Simulation summary

distorted, bare (100) slab of cubic TaN, N atom (bonded to 2 C and Zr) of intact adsorbed Zr(NEtMe)4, adsorbed at an areal density of 0.65/nm² by r2SCAN ΔSCF on r2SCAN+rVV10 geometries (remark: not checked against measurements; the thin slab distorts; the surface is metastable, as it has a lower form; the slab is probably too thin, so it may be 0.4 eV off) -> initial-state part of the N 1s shift (relative to N bonded to 2 C and Zr in gaseous Zr(NEtMe)4, after adding the adsorbate-free surface's work function) 0.89 eV